Calculated properties

Crystal  Space group  Theory  Remark  Pugh ratio (K/G)  Longitudinal sound velocity [km/s]  Transverse speed of sound [km/s]  Average sound speed v_avg [km/s]  T_Debye [K]  κ_min [W/(m K)]  measured
cubic UB12  Fm-3m, cubic  r²SCAN  metallic, and in good metals electrons carry most of the heat  1.00  9.61  6.29  6.90  1029  3.1  Debye temperature 740 K (diffraction, x-ray)
monoclinic C26H19N3O6  C2, monoclinic  r2SCAN+rVV10  -  3.05  3.64  1.74  1.95  271  0.86  -
monoclinic Y2CuP2O  C2/m, monoclinic  r²SCAN  -  2.12  5.77  3.10  3.47  398  0.99  -
orthorhombic La2PtCu3  Fmmm, orthorhombic  r²SCAN  metallic, and in good metals electrons carry most of the heat  6.03  3.43  1.27  1.44  155  0.44  -
rhombohedral RbLaSe2  R-3m, rhombohedral  r2SCAN+rVV10  -  1.71  3.71  2.12  2.36  218  0.42  -
monoclinic InGa2Te3  C2/m, monoclinic  r2SCAN+rVV10  -  1.69  2.70  1.56  1.73  162  0.32  -
triclinic Ni3OF5  P1, triclinic  r2SCAN+U  -  2.88  6.10  2.97  3.34  447  1.4  -
ZrWCr  Imma  r²SCAN  metallic, and in good metals electrons carry most of the heat  2.39  4.81  2.49  2.79  322  0.82  -